Computed values

We ran r2SCAN+rVV10 on the reaction [C4H10O3Si]H* + RuO4 → [C4H10O3Si]ORuO2(OH)* at a full inhibitor layer of butyltrihydroxysilane (bound by Si(nBu)(OH)3 → SiC4H11O3* + ½ H2; 5.6 per nm²) on TiN(100) (clean surface) (surface cell area 1.78 nm²) and found that its transition-state H–O distance (reacting atoms) is 1.10 Å, its transition-state C–O distance (reacting atoms) is 2.39 Å and its transition-state C–H distance (reacting atoms) is 1.53 Å. We ran HSE06-D3(BJ)//r2SCAN+rVV10 on the reaction [C8H18O3P]* + Ru(tmm)(CO)3 → [C8H18O3P]Ru(tmm)(CO)2* + CO (Ru(tmm)(CO)3 = tricarbonyl(trimethylenemethane)ruthenium) at a full inhibitor layer of octylphosphonic acid (bound by OctPO3H2 + OH* → PC8H18O3* + H2O; 4.1 per nm²) on amorphous SiO2 with 4.1 OH per 100 Å² of surface (surface cell area 1.45 nm²) (remark: not checked against measurements; from a constrained structure, not a true saddle; one patch of a glass that a learned potential made; the slab has a lower form) and found that its TS energy relative to separated reactants is 4.13 eV and its activation energy Ea referenced to the adsorbed state is 4.68 eV.